In the lab, FeSbO4 (rutile, P42/mnm) shows a density of 6 g/cm³ (powder).
Task: estimate the r²SCAN result for FeSbO₄ [P2/c, no. 13].
Answer: crystal density 5.41 g cm⁻³, decomposition energy ΔE_d (compound minus competing phases) 62 meV atom⁻¹ and atomization energy per atom 4.64 eV/atom

Task: estimate the PBE result for SrCaFeH6 [F-43m].
Answer: crystal density 3.31 g cm⁻³, decomposition energy ΔE_d (compound minus competing phases) 12 meV atom⁻¹ and atomization energy per atom 2.97 eV/atom

Task: estimate the r²SCAN result for fluorite-type BiO₂.
Answer: crystal density 9.89 g cm⁻³, decomposition energy ΔE_d (compound minus competing phases) 190 meV atom⁻¹, atomization energy per atom 3.57 eV/atom and density of states at the Fermi energy 0.68 per eV per atom

Q: What does r²SCAN+D4 give for ZrNb₂Te₆ (zirconium niobium telluride) [P3̄1m, no. 162]?
A: The crystal density is 6.72 g cm⁻³, the decomposition energy ΔE_d (compound minus competing phases) is 47 meV atom⁻¹ and the density of states at the Fermi energy is 0.54 per eV per atom.

Task: estimate the r²SCAN result for LaRh3Ir2 [P6/mmm] (no spin).
Answer: crystal density 13.15 g cm⁻³, atomization energy per atom 6.01 eV/atom and density of states at the Fermi energy 1.42 per eV per atom

Task: estimate the PBE result for ThHO [F-43m].
Answer: crystal density 9.55 g cm⁻³, decomposition energy ΔE_d (compound minus competing phases) 144 meV atom⁻¹, atomization energy per atom 5.93 eV/atom and density of states at the Fermi energy 0.64 per eV per atom

Task: estimate the r²SCAN+rVV10 result for ReCl₄ (rhenium chloride) [C2, no. 5].
Answer: crystal density 4.28 g cm⁻³, decomposition energy ΔE_d (compound minus competing phases) 16 meV atom⁻¹ and atomization energy per atom 3.53 eV/atom

Task: estimate the r²SCAN result for LaGaSb₂ (lanthanum gallium antimonide) [C222₁, no. 20].
Answer: crystal density 6.71 g cm⁻³, decomposition energy ΔE_d (compound minus competing phases) 65 meV atom⁻¹, atomization energy per atom 3.78 eV/atom and density of states at the Fermi energy 0.23 per eV per atom

Experimentally, ZnV2O6 (C2) has a density of 4350 kg/m³.
Q: What does r²SCAN+U give for ZnV₂O₆ (zinc vanadium oxide) [I4₁/amd, no. 141]?
A: The crystal density is 2.11 g cm⁻³.

Experimentally, Mg2TiO4 (spinel, Fd-3m) has a density of 3.53 g/cm³ (X-ray density).
Task: estimate the r²SCAN result for Mg₂TiO₄ (magnesium titanium oxide) [R3̄, no. 148].
Answer: crystal density 2.75 g cm⁻³ and atomization energy per atom 5.86 eV/atom

Task: estimate the PBE result for NiFe₂S₆ (nickel iron sulfide) [Pnnm, no. 58].
Answer: crystal density 4.74 g cm⁻³, decomposition energy ΔE_d (compound minus competing phases) 44 meV atom⁻¹, atomization energy per atom 4.07 eV/atom and density of states at the Fermi energy 0.23 per eV per atom

Q: What does r²SCAN give for RhCu₂ intermetallic [I4/mmm, no. 139]?
A: The crystal density is 10.29 g cm⁻³, the decomposition energy ΔE_d (compound minus competing phases) is 65 meV atom⁻¹, the atomization energy per atom is 4.35 eV/atom and the density of states at the Fermi energy is 0.80 per eV per atom.

Q: What does r²SCAN+rVV10 give for K₃BeH₅ (potassium beryllium hydride) [P6₃mc, no. 186]?
A: The crystal density is 1.53 g cm⁻³, the decomposition energy ΔE_d (compound minus competing phases) is 48 meV atom⁻¹ and the atomization energy per atom is 2.37 eV/atom.

Task: estimate the r²SCAN result for LaPdIn intermetallic [P6̄2m, no. 189].
Answer: crystal density 8.23 g cm⁻³, decomposition energy ΔE_d (compound minus competing phases) -46 meV atom⁻¹, atomization energy per atom 4.36 eV/atom and density of states at the Fermi energy 0.91 per eV per atom

Q: What does r²SCAN give for LiRuO₃ (lithium ruthenium oxide) [P6₃22, no. 182]?
A: The crystal density is 5.76 g cm⁻³, the decomposition energy ΔE_d (compound minus competing phases) is 24 meV atom⁻¹, the atomization energy per atom is 4.72 eV/atom and the density of states at the Fermi energy is 0.06 per eV per atom.

Measurements on Ca3Zn (Cmcm) find a density of 2.2 g/cm³ (Re3B type, X-ray density, X-ray diffraction).
Q: What does r²SCAN give for Ca₃Zn intermetallic [Cmcm, no. 63]?
A: The crystal density is 2.24 g cm⁻³.

Q: What does PBE give for U₄Ru₇As₆ (uranium ruthenium arsenide) [Im3̄m, no. 229]?
A: The crystal density is 12.08 g cm⁻³, the decomposition energy ΔE_d (compound minus competing phases) is -86 meV atom⁻¹, the atomization energy per atom is 5.86 eV/atom and the density of states at the Fermi energy is 0.96 per eV per atom.

Q: What does r²SCAN+rVV10 give for Ba₃Gd₂Th₅As₁₀ (barium gadolinium thorium arsenide) [R3̄m, no. 166]?
A: The crystal density is 7.49 g cm⁻³, the decomposition energy ΔE_d (compound minus competing phases) is 6 meV atom⁻¹, the atomization energy per atom is 5.51 eV/atom and the density of states at the Fermi energy is 0.22 per eV per atom.

Q: What does PBE give for Ta4Cu3Al3Si2 [Amm2]?
A: The crystal density is 10.14 g cm⁻³, the decomposition energy ΔE_d (compound minus competing phases) is 61 meV atom⁻¹, the atomization energy per atom is 5.56 eV/atom and the density of states at the Fermi energy is 0.26 per eV per atom.

Task: estimate the r²SCAN+rVV10 result for Cs₂CuPaSe₄ (cesium copper protactinium selenide) [Fddd, no. 70].
Answer: crystal density 4.97 g cm⁻³, decomposition energy ΔE_d (compound minus competing phases) 179 meV atom⁻¹ and atomization energy per atom 4.08 eV/atom

Task: estimate the r²SCAN result for KPb₃ intermetallic [Pm3̄m, no. 221].
Answer: crystal density 8.61 g cm⁻³, decomposition energy ΔE_d (compound minus competing phases) 103 meV atom⁻¹, atomization energy per atom 2.45 eV/atom and density of states at the Fermi energy 0.75 per eV per atom

Task: estimate the r²SCAN result for Ra₂SrMoO₆ (radium strontium molybdenum oxide) [R3̄, no. 148].
Answer: crystal density 7.44 g cm⁻³ and atomization energy per atom 5.56 eV/atom

Task: estimate the r²SCAN result for CeFe₈Ni₄ intermetallic [C2/m, no. 12].
Answer: crystal density 8.12 g cm⁻³, decomposition energy ΔE_d (compound minus competing phases) 54 meV atom⁻¹, atomization energy per atom 4.69 eV/atom and density of states at the Fermi energy 0.58 per eV per atom

Q: What does r²SCAN+U give for CoMn(SeO₃)₂ [P2₁/c, no. 14]?
A: The crystal density is 5.13 g cm⁻³ and the decomposition energy ΔE_d (compound minus competing phases) is 12 meV atom⁻¹.